{"compound": "low-density a-InGaZnO4 model with ρ = 5.53 g·cm⁻³", "system": "In atom (neighbours O at 2.02, 2.07, 2.12, 2.13 and 2.64 Å; nearest metal Zn at 3.03 Å; 2.85 Å from the defect) at interstitial H (charge +1; as a hydroxyl; nearest metals Ga at 2.3 Å, Ga at 2.3 Å, Zn at 2.5 Å, In at 2.9 Å and In at 3.0 Å)", "method": "LAK on r²SCAN geometries", "remark": "such values missed their lab check, which had only other elements; a learned potential made the glass; includes a lasting rearrangement of the glass", "¹¹⁵In quadrupole coupling C_Q (eQV_zz/h) [MHz]": -302, "η_Q": 0.25}